{"formula": "BeAl10Si5C4N12", "sg": "P3m1", "xc": "PBE0", "Eg^PBE0 [eV]": 5.02}
{"formula": "CrNb4S4", "sg": "I4/m", "xc": "DFT (r2SCAN)", "net magnetic moment μ [Bohr magnetons per atom]": 0.00}
{"formula": "TaWMoAl(102) surface", "sg": "Pmmm", "xc": "DFT (r2SCAN)", "E_vac − EF [eV]": 4.38}
{"formula": "Ta5Nb3O20(001) surface", "sg": "C2/m", "xc": "DFT (r2SCAN)", "valence band maximum below the vacuum level [eV]": 5.90}
{"formula": "ScNi4Sn", "sg": "F-43m", "xc": "DFT (PBEsol)", "calculated band-gap energy [eV]": 0.00}
{"formula": "(NH4)2NaAgZn4F12", "sg": "Pm", "xc": "DFT (r2SCAN)", "mass density [g/cm3]": 4.19, "atomisation energy per atom [eV atom⁻¹]": 3.53}
{"formula": "LiScRh4Ga2", "sg": "R-3m", "xc": "DFT (r2SCAN)", "net magnetic moment μ [Bohr magnetons per atom]": 0.00}
{"formula": "ZrMnAl", "sg": "Imma", "xc": "DFT (r2SCAN)", "rms Fermi velocity [10⁵ m/s]": 3.23, "plasma frequency along the a axis [eV]": 3.70, "b-axis plasma energy ħω_p [eV]": 2.86, "ωp,c [eV]": 3.25}
{"formula": "Ba2MnO3(010) surface", "sg": "C2/c", "xc": "PET-MAD, on structures that it relaxed and DFT didn't", "remark": "on (010), O next to Ba, H to Ba and O", "dissociation barrier of adsorbed H2O (MLIP, on MLIP-relaxed structures) [eV]": 0.03, "energy of the H2O dissociation transition state, optimised and evaluated with a machine-learned interatomic potential [eV]": -0.83}
{"formula": "Y3IrN", "sg": "Cmcm", "xc": "a learned potential, on a structure that the potential relaxed and DFT didn't", "MLIP-relaxed volume (no DFT relaxation) [Å³/atom]": 20.02, "energy of formation ΔEf from a machine-learned interatomic potential at the geometry optimized with that potential rather than DFT [eV atom⁻¹]": -1.082, "MLP-predicted formation energy with respect to competing phases for a structure relaxed by the MLP only, without DFT [meV/atom]": 121}
{"formula": "Na2ZnSiSe3S", "sg": "P1", "xc": "r2SCAN+rVV10", "bulk modulus B0 [GPa]": 32}
{"formula": "SmTaO4", "sg": "C2/c", "case": "(010) surface, against: SiC", "xc": "band alignment (HSE06, as a correction to r2SCAN)", "remark": "4f levels left out", "ΔEc vs cubic SiC (HSE06) [eV]": 1.67, "Ev(cubic SiC) − Ev at the HSE06 level [eV]": 1.78, "lower of the HSE06 electron and hole injection barriers from cubic SiC at the lowest-energy surface [eV]": 1.67}